the gas-phase reaction Ti(NiPr2)(OMe)3 → TiH(OMe)3 + iPrN=CMe2 was studied in transition-state theory on r2SCAN-D4//PBE0-D3(BJ) (remark: not checked against measurements; the saddle lies below the separated products), where its log10 of the high-pressure-limit rate constant in s⁻¹ at 200 °C equals -6.5, its log10 of the high-pressure-limit rate constant in s⁻¹ at 300 °C equals -3.1 and its log10 of the high-pressure-limit rate constant in s⁻¹ at 400 °C equals -0.6.

the Σ7 (21-30)[0001] symmetric tilt grain boundary in hcp Re was studied in LAK + Landauer transport (remark: the same calculation in r2SCAN missed its lab check), where its resistance-area product equals 1.28 fΩ m², its R̄ equals 56.7 % and its Landauer conductance per unit area equals 0.4438 ×10¹⁵ S/m².

the nickel-containing Σ = 7 (321)[-111] symmetrical tilt boundary in body-centred cubic W (on W sites, solute coverage 5.32 atoms/nm²) was studied in PBEsol with spin–orbit coupling + Landauer transport (remark: the same calculation in r2SCAN missed its lab check on pure metals' clean boundaries; the solute changed the boundary's structure; may not be converged), where its solute-induced increase in specific grain boundary resistance equals 0.32 fΩ m², its resistance-area product equals 1.60 fΩ m², its R̄ equals 55.4 % and its Landauer conductance per unit area equals 0.3457 ×10¹⁵ S/m².

The band of the O-H stretch of weakly hydrogen-bonded OH bonded to Si (2 modes per cell) at the reacting site after the step O-H* + Si(nPr)Cl3 → O-Si(nPr)Cl2* + HCl on α-cristobalite SiO2(101) with 4.9 single silanols per nm² (1.6 nm² cell) was studied in PBEsol (remark: not checked against measurements; the product may have lower forms; rough, from few k-points), where its infrared intensity per cell, sum of the two in-plane polarizations equals 1100 km/mol.

An In atom (bonded to 5 O; 2.77 Å from the defect) at interstitial H (charge -1; as H on metal; nearest metals In at 1.8 Å, In at 2.0 Å, In at 2.8 Å, In at 3.0 Å and In at 3.4 Å) in amorphous In-Ga-Zn oxide (In:Ga:Zn = 3:1:2) was studied in r2SCAN (remark: not checked against measurements; a learned potential made the glass; usually not the lowest form at this charge; includes a lasting rearrangement of the glass; without the cell's charged background, about 0.2 eV higher per unit of positive charge; with the core hole its sign may differ), where its In 1s BE shift (initial state only) vs. mean In BE of the defect-free film equals 0.05 eV and its change in the atom's initial-state In 1s binding energy on introducing the defect equals 0.10 eV.

Within HSE06, a substitutional H impurity in germanium (remark: a charge may not be stable; this method missed its lab check) is found to have a lower limit of the stable charge states of -3 e.

a vacuum-separated Hf0.5Zr0.5O2 (-111) slab containing 10 cation layers and constructed from the monoclinic structure (space group P21/c) (plane-by-plane Hf/Zr ordering, uncovered surfaces) was studied in PBEsol on r2SCAN+rVV10 geometries (remark: not checked against measurements), where its surface energy γ (mean of both faces) equals 1.12 J/m², its energy with respect to the bulk monoclinic (P21/c) phase equals 154.2 meV per cation and its magnitude of the vacuum-level step across the film equals 0.04 eV.

an O vacancy in a stack of monoclinic HfO2(010) sandwiched between W(110) electrodes, with an excess of 5.6 O per nm² (in m-HfO2, 4.6 Å from the outermost atomic plane of the electrode at interface 2, coordinated by 3 Hf, 9.4×10¹³ cm⁻²) was studied in LAK (remark: one site in one model; not checked against measurements), where its formation energy with the electron reservoir at the electrode Fermi level and O2 molecules as the atomic reservoir equals 6.31 eV, its E_scav(O), this site → interstitial in the electrode interior (negative = exothermic) equals 6.96 eV and its relocation energy of oxygen from this site to the nearest interface (negative if favorable) equals 2.47 eV.

One CO2 molecule in silicon (amorphous, hydrogenated, 10 at.% H, cell formula H12Si108) was studied in r2SCAN+rVV10 (remark: not checked against measurements; a learned potential made the glass; for the intact gas, which may also react with the glass; may be too low, as a cell with no path isn't counted), where its barrier to permeation (highest point of the easiest path through the glass, relative to the free gas, median from one cell) equals 1.44 eV, its barrier to permeation with zero-point energy (highest point of the easiest path through the glass, relative to the free gas, median from one cell) equals 1.47 eV, its barrier to diffusion (highest point of the easiest path through the glass, relative to the lowest site, median from one cell) equals 1.35 eV and its barrier to diffusion with zero-point energy (highest point of the easiest path through the glass, relative to the lowest site, median from one cell) equals 1.35 eV.

the gas-phase dissociation TiOCl2 → TiOCl + Cl was studied in CCSD(T)//ωB97X-D3(BJ) (remark: not checked against measurements; some of this molecule's thresholds have a large triples correction), where its BDE at 0 K equals 4.77 eV.

Within PBEsol on rescaled r2SCAN geometries, the Al_Mo + N_i defect complex in molybdenum in Im-3m (supercell of 108 sites, pair distance 1.83 Å, 4 shared host neighbours, N with 5 neighbouring Mo) (remark: not checked against measurements; the interaction reaches far, so further shells and periodic images may matter) is found to have an Eb (positive if bound) of 0.641 eV.

the reaction MoCl5(g) + 9 SiH3Cl(g) → MoSi2(s) + 7 SiCl2(g) + 27/2 H2(g) was studied in CCSD(T) with measured sublimation enthalpies and rev-vdW-DF2's formation energy of the solid, where its heat of reaction at 298 K (ΔH) equals 3.56 eV.

the reaction 3 Ni(EtCp)2(g) + AlCl3(g) → Ni3Al(s) + 6 cyclo[C(CHCH3)CHCHCHCH](g) + 3/2 H2(g) + 3 HCl(g) was studied in optB88-vdW//rev-vdW-DF2 (remark: this method missed its lab check, putting depositions too far uphill), where its electronic energy of reaction equals 5.66 eV, its reaction free energy at 200 °C with each gas at 1 bar equals 0.27 eV, its reaction free energy at 300 °C with each gas at 1 bar equals -0.67 eV and its reaction free energy at 400 °C with each gas at 1 bar equals -1.62 eV.

Within harmonic transition-state theory on r2SCAN+rVV10//rev-vdW-DF2, the surface step SiH3OC(CH3)(CHC(CH3)(O))* → SiH2OC(CH3)(CHC(CH3)(O))* + H* on the Ir(211) surface (remark: the same calculation in rev-vdW-DF2 missed its lab check on barriers; a lower, chelated state may have been missed; it probably has a faster way to split; the saddle is mainly another motion than the bond's breaking) is found to have a log10 k_fwd (s⁻¹) at 200 °C of 10.4, a log10 k_fwd (s⁻¹) at 300 °C of 10.7 and a log10 k_fwd (s⁻¹) at 400 °C of 10.9.

Within r2SCAN with spin–orbit coupling, Ca2Cu2Ga in Immm (structure optimized with r2SCAN, axes chosen so that c > b > a) is found to have a Sharvin conductance per unit area through the (111) plane of 0.538 ×10¹⁵ S/m².

Within rev-vdW-DF2//r2SCAN+rVV10, the ligand transfer O* + NbCl5 → O-NbCl4* + Cl*, which hands Cl to a top Mo atom (originally bonded to 6 O) on clean α-MoO3(010) (1.29 nm^2 surface supercell) (remark: not checked against measurements; no saddle was found; the slab may be too thin) is found to have an activation energy Ea, referenced to the adsorbed state of 1.21 eV and an Ea,overall (largest rise from any state to a later one) of 1.21 eV.

Within r2SCAN, a Zn atom (neighbours O at 1.91, 1.98 and 2.06 Å; nearest metal Ga at 2.83 Å; 2.35 Å from the defect) at an O vacancy holding one H (charge 0; as H on metal; the missing O was bonded to 2 In and 2 Zn; nearest metals In at 2.1 Å, Zn at 2.4 Å, In at 2.4 Å, Zn at 2.6 Å and Ga at 4.1 Å) in InGaZnO4 (amorphous, low density, 5.24 g/cm³) (remark: not checked against measurements; a learned potential made the glass; the isotropic part lacks core polarization; this form is never the stable one in HSE06) is found to have an isotropic part of the ⁶⁷Zn hyperfine interaction of 67.9 MHz, a ⁶⁷Zn hyperfine coupling Axx (smallest-magnitude principal value) of 60.2 MHz, a ⁶⁷Zn hyperfine coupling Ayy (intermediate-magnitude principal value) of 64.5 MHz and a zinc-67 principal hyperfine parameter A of largest magnitude of 78.9 MHz.

A Ni dopant on a Hf site in monoclinic hafnium oxide in P21/c (total spin moment of 1 μB in the -1 charge state and 2 μB in the -2 charge state) was studied in HSE06 + one-dimensional multiphonon theory (remark: the spin is unsure; the host also self-traps holes; from an extrapolated curve; near or past the s-wave limit, so it only shows fast capture; depends on where the coupling is taken; such values missed their lab check badly, and real capture can be far faster), where its direct non-radiative multiphonon capture cross-section for holes at 300 K, defect initially in charge state -2 equals 4.4e-14 cm², its direct non-radiative multiphonon capture cross-section for holes at 150 K, defect initially in charge state -2 equals 6.9e-14 cm², its direct non-radiative multiphonon capture cross-section for holes at 450 K, defect initially in charge state -2 equals 3.6e-14 cm², its hole capture coefficient Cp at 300 K by direct multiphonon capture, initial charge state -2 equals 2.9e-07 cm³/s and its thermal activation energy of σp near 300 K, hole capture by the defect in charge state -2 equals -0.01 eV.

Within ωB97X-D3(BJ), gaseous NEt2⁺ (singlet, rearranged, cation of: diethylaminyl radical) is found to have an E_ZPE of 3.808 eV.

Within r2SCAN-D4//ωB97X-D3(BJ), the gas-phase dissociation CrO2HEt → Cr(O)HEt + O (remark: not checked against measurements; the double hybrid and the other functionals disagree) is found to have a BDE at 0 K of 5.79 eV.

A B dopant on a Ga site adjacent to an O dopant on an As site in gallium arsenide (global-minimum configuration found for each charge state) was studied in DD-r2SCAN, where its minimum principal component of the elastic dipole tensor, charge state +1, Fermi level at the valence band maximum (positive for expansion) equals -7.2 eV, its intermediate principal value of the elastic dipole tensor (positive = expansive) for charge state +1, Fermi level at the VBM equals -4.2 eV and its highest elastic dipole principal value for the defect with charge +1, Fermi level at the top of the valence band (expansion positive) equals 2.1 eV.

one Ti atom on substrate-free monolayer 1H-MoS2 with an isolated O_S point defect in the top S sublayer was studied in HSE06+rVV10 on r2SCAN+rVV10 geometries (remark: not checked against measurements; assumes that the spin changes freely), where its activation energy for passing through the sheet from above, starting from the landing site equals 2.29 eV and its penetration barrier from below, relative to the landing site equals 1.22 eV.

Within optB88-vdW//r2SCAN+rVV10, the reaction Cl* + GeH4 → H* + GeH3Cl on Si0.5Ge0.5(100)(2×1) at 1 ML Cl coverage (one Cl on each dimer atom) (simulation cell cross-section 1.22 nm²) (remark: not checked against measurements; one random arrangement of the alloy) is found to have a ΔE_rxn (separated reactants → adsorbed products) of 0.03 eV, a ΔEr for non-interacting reactants going to non-interacting products of 0.11 eV and a desorption energy of the gaseous by-product of 0.08 eV.

Mo substituting for W in amorphous WSi2 (site average) was studied in RPBE on r2SCAN geometries (remark: not checked against measurements; a learned potential made the glass), where its substitutional formation energy referenced to bulk Mo and bulk W equals -0.45 eV.

the gas-phase ion-pair formation e⁻ + Hdmap → CH3CH(CH2)OH⁺ (rearranged) + NMe2⁻ + e⁻ (parent molecule: 1-dimethylamino-2-propanol) was studied in PBE0-D3(BJ)//ωB97X-D3(BJ) (remark: not checked against measurements), where its thermochemical threshold at 0 K equals 8.63 eV.

An O atom (bonded to 2 In and 1 Ga; to 3 In and 1 Ga without the defect; 3.80 Å from the defect) at interstitial H (charge -1; as a hydroxyl; nearest metals Zn at 2.3 Å, Ga at 2.4 Å, In at 2.6 Å, In at 2.6 Å and In at 2.9 Å) in a-InGaZnO (In:Ga:Zn = 10:1:1) was studied in LAK on r2SCAN geometries (remark: such values missed their lab check; a learned potential made the glass; it may ionize in a larger cell; metals trap two of the electrons, and in HSE06 such forms are almost never as stable as charge +1; includes a lasting rearrangement of the glass), where its NQCC C_Q for ¹⁷O equals 5.45 MHz.

Within transition-state theory on rev-vdW-DF2//r2SCAN+rVV10, MoO2Cl2 adsorbed on a full inhibitor layer of (dimethylamino)trimethylsilane (bound by SiMe3(NMe2) → SiC5H14N* + ½ H2; 1.9 per nm²) on clean Ru(0001) surface (simulation cell cross-section 1.57 nm²) (remark: not checked against measurements; it binds more strongly between the inhibitors; with estimated vibrations) is found to have a kB T² d ln k_des/dT for molecular desorption at 400 °C of 0.61 eV, a log10 of the rate constant for non-dissociative desorption in s⁻¹ at 250 °C of 11.5 and a log10 of the rate constant for non-dissociative desorption in s⁻¹ at 400 °C of 12.8.

Within HISS, a Si dangling bond with three Si back-bonds near the SiO2/Si0.75Ge0.25(001) interface, the Si0.75Ge0.25 strained to Si (0.8 Å into the Si0.75Ge0.25 from interface 2, total charge 0, reaction: Si• + H2 → Si-H + H) (remark: one path at one site in one model; the released atom ends up bonded, not free; an end point may not be fully relaxed; the path dips below its end; the same calculation in HSE06 missed its lab check) is found to have a ΔEFS vs. DB⁰ + H2(g) of 0.56 eV.

Heusler Ni2TiSn (r2SCAN-optimized geometry) was studied in HSE06 + Boltzmann transport with a constant relaxation time (remark: the same calculation in r2SCAN missed its lab check on Hall coefficients for a constant mean free path; the lattice has imaginary phonons at 295 K in one or more functionals), where its weak-field ordinary Hall coefficient at 295 K equals 2.44 ×10⁻¹⁰ m³/C.

Within a collision-limit estimate on CCSD(T)//PBE0-D3(BJ), the gas-phase reaction WCl5(OMe2) → WCl5 + Me2O (remark: not checked against measurements; spin-orbit coupling is treated only roughly) is found to have a log10 of the upper limit to the high-pressure-limit rate constant (s⁻¹) at 200 °C of 9.2, a log10 of the upper limit to the high-pressure-limit rate constant (s⁻¹) at 300 °C of 10.7 and a log10 of the upper limit to the high-pressure-limit rate constant (s⁻¹) at 400 °C of 11.7.

SnNb3S6 in P63/mcm (r2SCAN-optimized geometry) was studied in LAK, where its resistivity–mean free path product for transport along a, constant-λ approximation equals 25.8 ×10⁻¹⁶ Ω m², its product of bulk resistivity and electron mean free path for current along c, with constant mean free path equals 654 ×10⁻¹⁶ Ω m² and its ρ·λ (constant-MFP model, with ρ taken as 3/Tr σ) equals 38.0 ×10⁻¹⁶ Ω m².

CH3CHCH2 on CsCl-structured RuSi(110), mixed Ru/Si termination was studied in optB88-vdW//rev-vdW-DF2 (remark: the same calculation in rev-vdW-DF2 missed its lab check), where its E_ads (negative if bound) equals -0.89 eV and its formation energy relative to CH4(g) and H2(g) equals 1.91 eV.